Computed values

crystal  system  functional  remark  result
α-cristobalite SiO2(101) with 4.9 single silanols per nm²  reaction O-AlEt2* + O3 → O-AlEt(OOOEt)* (oxidant's insertion; following O-H* + AlEt3 → O-AlEt2* + C2H6; the grafted Al is bonded to one O and one OH of the surface), 1.63 nm² cell  RPBE//r²SCAN+rVV10  not checked against measurements; a barrierless path may exist; a lower path may exist; a spin crossing wasn't calculated; an electron probably moves on adsorption; its electronic state is in doubt; one determinant describes ozone poorly; the surface has already gained unpaired spins  transition-state energy relative to the adsorbed state 0.11 eV
amorphous Ga$_2$O$_3$ network  reaction Ga-O + NH3 → Ga-NH2 + H-O of one molecule with one Ga-O bond, reaction at the bond whose TS lies lowest of those examined  PBE0-D3(BJ) on r²SCAN+rVV10 geometries  barely checked against measurements; a learned potential made the glass; probably about 0.2 eV too low, to judge by coupled cluster on molecules; the search is unsure in glasses with a metal; the attacked bond doesn't fully break  barrier to reaction from the molecule's energetically most favourable state beside the bond 0.89 eV
otherwise H-covered diamond(110)  reaction H(g) + CH3* → CH4(g) (abstraction by a radical) at a surface C atom, a neighbouring C bears H, 1.07 nm² cell  rev-vdW-DF2//r²SCAN+rVV10  r2SCAN+rVV10 missed its lab check on barriers  transition-state energy relative to the adsorbed state 0.71 eV; transition-state energy relative to the separated reactants 0.68 eV; backward barrier from the adsorbed products 2.74 eV; overall energy barrier including desorption (largest rise from any state to a later one) 0.71 eV
amorphous TiSi$_2$O$_6$ network  reaction Si-O + H2O → Si-OH + H-O of one molecule with one Si-O bond, for one 1.61 Å Si–O bond chosen for a low-energy transition state, attacked Si bonded to 4 O, leaving O bonded to 1 Si and 2 Ti at 111° and 138° to that bond  rev-vdW-DF2 on r²SCAN+rVV10 geometries  barely checked against measurements; a learned potential made the glass; other bonds change too; probably about 0.2 eV too low, to judge by coupled cluster on molecules; the search is unsure in glasses with a metal; includes the molecule's move from another atom, where it may react more easily; the attacked bond doesn't fully break  barrier to reaction from the molecule's energetically most favourable state beside the bond 0.80 eV
β-phase ZrF$_4$(100) with a single added ZrF$_4$ unit  ligand transfer F* + TiCl4 → Cl* + TiFCl3, which hands Cl to the added Zr atom (originally bonded to 6 F; already with 1 Cl in place of as many F), A = 1.54 nm² per surface cell  HSE06-D3(BJ)//r²SCAN+rVV10  r2SCAN+rVV10 missed its lab check on barriers; a higher saddle may lie on the way; a lower path may exist; the saddle may be that of another motion  ΔE‡ relative to the adsorbed state 0.17 eV; transition-state energy relative to the separated reactants -0.83 eV; backward barrier from the adsorbed product state 0.11 eV; overall barrier including desorption (largest rise from any state to a later one) 1.06 eV
amorphous Ta$_2$O$_5$ network  reaction Ta-O + H2S → Ta-SH + H-O of one molecule with one Ta-O bond, single typical site: bond length 2.02 Å, Ta under attack with 6 O neighbors, departing O with 2 Ta neighbors and a bond angle of 167°  r²SCAN+rVV10  barely checked against measurements; a learned potential made the glass; other bonds change too; probably about 0.2 eV too low, to judge by coupled cluster on molecules; the search is unsure in glasses with a metal; includes the molecule's move from another atom, where it may react more easily; the attacked bond doesn't fully break  barrier to reaction from the molecule's energetically most favourable state beside the bond 1.55 eV
F/H-terminated GaN(10$\bar{1}$0) (one F per surface Ga, one H per surface N)  etch step *GaF + HF(g) → *GaF-F + H (on 1 N) (HF splitting its H-F bond), 0.99 nm² slab model  rev-vdW-DF2//r²SCAN+rVV10  not checked against measurements; a higher saddle may lie on the way; the saddle covers only a later part of the step  intrinsic activation barrier (referenced to the adsorbed reactants) 1.83 eV; transition-state energy relative to the separated reactants 1.31 eV
otherwise clean InSb(110) surface  reaction Cl* + H* → HCl(g) (recombinative desorption) at two top atoms that face each other across a trough (In-Cl and Sb-H), lateral cell area of 1.80 nm²  HSE06-D3(BJ)//r²SCAN+rVV10  r2SCAN+rVV10 missed its lab check on barriers  forward activation energy 0.47 eV; backward barrier from the adsorbed products 0.17 eV; overall energy barrier including desorption (largest rise from any state to a later one) 0.80 eV
otherwise clean GaAs(001)-β2(2×4)  reaction Al(CH3)2* → AlCH3* + CH3* (decomposition of an adsorbed fragment; the group's CH3 moves to a surface Ga atom that is two bonds from its site, and its Al atom bonds to a surface As atom that is bonded to its site) at a threefold atom at the trench's edge and the dimer atom that it bears (Ga-CH3 and As-Al(CH3)2), 2.55 nm² cell  rev-vdW-DF2//r²SCAN+rVV10  r2SCAN+rVV10 missed its lab check on barriers; the surface rearranged as it relaxed  forward activation energy 1.13 eV; activation energy of the reverse reaction 0.55 eV
amorphous SiO2 with one OH group to six Si (modelled as Si36O75H6)  reaction Si-O + HBr → Si-Br + H-O of one molecule with one Si-O bond, at the bond with the lowest transition state found  r²SCAN on r²SCAN+rVV10 geometries  barely checked against measurements; the glass is a bond-switching model; probably about 0.2 eV too low, to judge by coupled cluster on molecules; a higher saddle may lie on the way  barrier to reaction from the molecule's energetically most favourable state beside the bond 1.13 eV
Cl-covered Ge(001)-2×1  reaction H(g) + Cl* → HCl(g) (abstraction by a radical) at a surface Sn atom next to Ge, lateral cell area of 2.56 nm²  HSE06-D3(BJ)//r²SCAN+rVV10 with a CCSD(T) cluster correction  r2SCAN+rVV10 missed its lab check on barriers  transition-state energy relative to the adsorbed state 0.15 eV; transition-state energy relative to the separated reactants 0.13 eV; barrier for the back reaction out of an intermediate 1.51 eV; overall energy barrier including desorption (largest rise from any state to a later one) 0.26 eV
(111) surface of rhodium carrying 1.0 F per nm² on the terrace  etch step *RhF3 + *F → RhF4(g) (the Rh is an adatom, and takes F from the terrace), A = 0.99 nm² per surface cell  RPBE//r²SCAN+rVV10  not checked against measurements; a higher saddle may lie on the way; its electronic state is in doubt; r2SCAN+rVV10's magnetism here may be an artefact; the initial surface has a lower form  barrier height 0.28 eV
hydroxylated monoclinic HfO$_2$ ($\bar{1}$11) with terminal and bridging OH densities of 2.3 and 2.3 nm⁻² respectively  reaction O-H* + SiH4 → O-SiH3* + H2 (first ligand exchange), lateral cell size 1.31 nm²  HSE06-D3(BJ)//r²SCAN+rVV10  r2SCAN+rVV10 missed its lab check on barriers; the saddle may be that of another motion  ΔE‡, largest minimum-to-saddle rise 0.53 eV; transition-state energy relative to the separated reactants -0.12 eV; reverse-direction barrier height, max rise from a minimum to a saddle 1.06 eV; overall energy barrier including desorption (largest rise from any state to a subsequent one) 0.53 eV
bare (110) facet of InAs  etch step *InCl + Cl2(g) → *InCl-Cl + Cl (on 1 As), where Cl is shared with In (Cl2 splitting its Cl-Cl bond; once the site has reacted with 1 Cl2), A = 1.57 nm² per surface cell  HSE06-D3(BJ)//r²SCAN+rVV10  not checked against measurements; a barrierless path may exist; a higher saddle may lie on the way; a lower path may exist; the saddle covers only a later part of the step  activation barrier from the start of the path 0.57 eV; transition-state energy relative to the separated reactants -2.19 eV
clean Ge(111)-2×2 adatom surface  reaction AsH2C(CH3)3(g) → AsHC(CH3)3* + H* (dissociative adsorption; AsHC(CH3)3 goes to the Ge rest atom and H to the Ge adatom) at an adatom and the nearest rest atom (bare Ge and bare Ge), lateral cell area of 1.66 nm²  RPBE//r²SCAN+rVV10  r2SCAN+rVV10 missed its lab check on barriers  transition-state energy relative to the adsorbed state 0.17 eV; transition-state energy relative to the separated reactants 0.59 eV; activation energy of the reverse reaction 0.75 eV; energetic span δE, max(E$_j$ − E$_i$) with state j after state i 0.59 eV
LiF(100)  ligand transfer F* + CH3OH → OCH3* + HF, which hands OCH3 to a top Li atom (originally bonded to 5 F), A = 1.18 nm² per surface cell  r²SCAN+rVV10  this method missed its lab check on barriers; a higher saddle may lie on the way; a lower path may exist; the saddle may be that of another motion  ΔE‡ relative to the adsorbed state 1.82 eV; transition-state energy relative to the separated reactants 1.38 eV; backward barrier from the adsorbed product state 0.85 eV